First-principles data

| crystal | symmetry | theory | theoretical Eg^dir [eV] |
|---|---|---|---|
| SrGeSe2 | Pmc21 | r2SCAN meta-GGA | 1.02 |